Simulation summary

Within r2SCAN, Sc4Co2Sn5 (P2/m) is found to have a Sc-3d N(E$_F$) per eV per Sc atom of 0.42, a Co-3d N(E$_F$) per eV per Co atom of 0.39, a Sn-5s N(E$_F$) per eV per Sn atom of 0.042 and a Sn-5p N(E$_F$) per eV per Sn atom of 0.25.
HfFeAl (Imma) was studied in r2SCAN, where its Hf-5d N(E$_F$) per eV per Hf atom equals 0.73, its Fe-3d N(E$_F$) per eV per Fe atom equals 0.52 and its Al-3p N(E$_F$) per eV per Al atom equals 0.18.
Within r2SCAN, LaNi2P4 (I4/mmm) is found to have a La-5d N(E$_F$) per eV per La atom of 0.17, a La-4f N(E$_F$) per eV per La atom of 0.14, a Ni-3d N(E$_F$) per eV per Ni atom of 0.31 and a P-3p N(E$_F$) per eV per P atom of 0.15.
Mg$_2$PdCuGe$_2$ (Ibam) was studied in r2SCAN, where its Pd-4d N(E$_F$) per eV per Pd atom equals 0.36, its Cu-3d N(E$_F$) per eV per Cu atom equals 0.13, its Ge-4s N(E$_F$) per eV per Ge atom equals 0.039 and its Ge-4p N(E$_F$) per eV per Ge atom equals 0.66.
VNiPt6 (P4/mmm) was studied in r2SCAN, where its V-3d N(E$_F$) per eV per V atom equals 1.23, its Ni-3d N(E$_F$) per eV per Ni atom equals 1.14 and its Pt-5d N(E$_F$) per eV per Pt atom equals 0.86.
Zr$_3$NiSb$_7$ (Pnma) was studied in r2SCAN, where its Zr-4d N(E$_F$) per eV per Zr atom equals 0.44, its Ni-3d N(E$_F$) per eV per Ni atom equals 0.20, its Sb-5s N(E$_F$) per eV per Sb atom equals 0.017 and its Sb-5p N(E$_F$) per eV per Sb atom equals 0.17.
Ba$_2$PdZrSe$_5$ (Cmc2$_1$) was studied in r2SCAN+rVV10, where its Ba-5d N(E$_F$) per eV per Ba atom equals 0.054, its Pd-4d N(E$_F$) per eV per Pd atom equals 0.83, its Zr-4d N(E$_F$) per eV per Zr atom equals 0.23 and its Se-4p N(E$_F$) per eV per Se atom equals 0.39.
LiTl$_2$U$_2$S$_6$ (C2/m) was studied in r2SCAN+rVV10, where its Tl-6s N(E$_F$) per eV per Tl atom equals 0.001, its Tl-6p N(E$_F$) per eV per Tl atom equals 0.008, its U-6d N(E$_F$) per eV per U atom equals 0.046, its U-5f N(E$_F$) per eV per U atom equals 0.60 and its S-3p N(E$_F$) per eV per S atom equals 0.016.
Within r2SCAN, Li$_2$CrHfS$_4$ (P2/m) is found to have a Cr-3d N(E$_F$) per eV per Cr atom of 1.15, a Hf-5d N(E$_F$) per eV per Hf atom of 0.41 and a S-3p N(E$_F$) per eV per S atom of 0.14.
Within r2SCAN, Y$_4$NiIr$_2$ (R-3m) is found to have an Y-4d N(E$_F$) per eV per Y atom of 0.45, a Ni-3d N(E$_F$) per eV per Ni atom of 0.22 and an Ir-5d N(E$_F$) per eV per Ir atom of 0.16.
Within r2SCAN, LaYAu$_4$ (P4/mmm) is found to have a La-5d N(E$_F$) per eV per La atom of 0.68, a La-4f N(E$_F$) per eV per La atom of 0.12, an Y-4d N(E$_F$) per eV per Y atom of 0.65 and an Au-5d N(E$_F$) per eV per Au atom of 0.041.
Within r2SCAN, Hf$_3$CuO (Cmcm) is found to have a Hf-5d N(E$_F$) per eV per Hf atom of 0.99, a Cu-3d N(E$_F$) per eV per Cu atom of 0.23 and an O-2p N(E$_F$) per eV per O atom of 0.046.